Simulation summary

Compound	Symmetry	Case	Method	Theoretical band gap [eV]	measured
VSc₂C₂	C2/c	-	PBEsol	0.00	-
Al₂Nb₃(100)	P4/mbm	17.4 Å film	HSE06	0.00	-
Ni₂ScGe₂(100)	I4/mmm	3.9 Å film	HSE06	0.00	-
Ti₂Zr₂N₃(001)	C2/m	5.1 Å film	r²SCAN+SOC	0.00	-
Al₃Mn(100)	P4₂/mnm	6.2 Å film	HSE06	0.00	bulk Al3Mn (phase not stated): band gap 0 eV (metallic, no gap)
Sc4AgIn2Ga	R-3m	(10-10) surface, 5.6 Å film	WC	0.00	-
ZrMgK₂Se₂S₂	P2/m	-	WC	0.96	-
Ga₄InN₂As₃(112̄0)	R3m	3.7 Å film	HSEsol	2.49	-